{"formula": "BaSr2RhO6", "sg": "No. 14", "xc": "DFT-r2SCAN", "occupation n_5p per Ba atom": 5.8, "Ba 5p-band center vs. VBM (occupied states) [eV]": -10.81, "occupation n_4d per Rh atom": 6.4, "Rh 4d-band center vs. VBM (occupied states) [eV]": -4.69, "occupation n_2p per O atom": 5.1, "O 2p-band center vs. VBM (occupied states) [eV]": -1.81}
{"formula": "Y4GeSbTe2", "sg": "P2/m", "xc": "r²SCAN+rVV10", "ΔH_f [eV atom⁻¹]": -1.50}
{"formula": "Cs2ZrSe3", "sg": "No. 63", "xc": "r²SCAN+rVV10", "electron effective mass m* [m_e]": 0.73}
{"formula": "Zr2Pt9Ag", "sg": "P4/mmm", "xc": "DFT-r2SCAN", "reflectance (λ = 450 nm) [%]": 61, "reflectance (λ = 550 nm) [%]": 64, "reflectance (λ = 633 nm) [%]": 61, "reflectance (λ = 650 nm) [%]": 62}